DFT results

| Compound | Symmetry | Case | Method | Remark | Result |
|---|---|---|---|---|---|
| Y5Cu4Al | P4/mmm | (110) surface, 9.7 Å film | DFT-HSE06 | - | electronic density of states near the Fermi level (within about 0.2 eV) 0.686 states/eV per atom |
| Mn2Pt6Ni intermetallic | Fmmm, no. 69 | (001) surface plane, t_film = 17.4 Å | DFT-HSE06 | not the ground state | electronic density of states near the Fermi level (within about 0.2 eV) 0.357 states/eV per atom; spin polarisation in the vicinity of the Fermi level 0.71 %; highest spin moment of any atom 4.406 μB |
| PdWP2 (palladium tungsten phosphide) | P6_3/mmc, no. 194 | (10-10) surface plane, t_film = 11.8 Å | r²SCAN+SOC | - | electronic density of states near the Fermi level (within about 0.2 eV) 0.383 states/eV per atom |
| BaCa2Sn | Cmcm | (001) surface, 13.5 Å film | DFT-r2SCAN | - | electronic density of states near the Fermi level (within about 0.2 eV) 0.916 states/eV per atom |
| MnRhNiAl intermetallic | F-43m, no. 216 | - | TM | - | electronic density of states near the Fermi level (within about 0.2 eV) 0.500 states/eV per atom; Fermi-surface average of vF 4.473 10⁵ m/s; spin polarisation in the vicinity of the Fermi level -11.51 %; highest spin moment of any atom 3.532 μB |
| Sc4PdGa3 intermetallic | P4/mmm, no. 123 | (110) surface plane, t_film = 7.0 Å | DFT-PBEsol | - | electronic density of states near the Fermi level (within about 0.2 eV) 1.112 states/eV per atom |
| VGa2Al8 intermetallic | P-1, no. 2 | (001) surface plane, t_film = 13.9 Å | DFT (LDA) | - | electronic density of states near the Fermi level (within about 0.2 eV) 0.561 states/eV per atom |
| HfPdAu2 intermetallic | Pmmn, no. 59 | (001) surface plane, t_film = 20.0 Å | r²SCAN+rVV10 | - | electronic density of states near the Fermi level (within about 0.2 eV) 0.442 states/eV per atom |